DFT results

[PBEsol] galena (PbS): theoretical VBM–CBM gap = 0.2 eV [experiment: band gap 0.41 eV (direct)]
[PBEsol] Ca2HfMnBi4 [P-4m2], biaxially strained by +0.75% in the (001) plane: out-of-plane strain ε⊥ for the (001) orientation = -0.770 %
[Tersoff (force field)] GeSi7 [R3], -4.5% biaxial strain in the (0001) plane: elastic strain energy = 38.75 meV per atom, avg. in-plane stress (+ = tension) = -7.532 GPa
[SevenNet-l3i5 (machine-learned potential)] Hf3ZrS8 [Pmm2]: average volume per atom = 21 Å^3/atom
[PBEsol] Pb3Se2Te [P-3m1], +0.75% biaxial strain in the (0001) plane: average volume per atom = 30 Å^3/atom
[PBE] Pb2TeS [P4/mmm]: average volume per atom = 32 Å^3/atom
[PET-OMat-S (machine-learned potential)] In6As5Sb [Cm]: bulk modulus K = 45 GPa
[PBE] WTi3Si4 [Pmm2], +0.5% biaxial strain in the (001) plane: first-shell Ti bond distance (max.) = 3.026 Å, out-of-plane strain ε⊥ for the (001) orientation = -0.481 %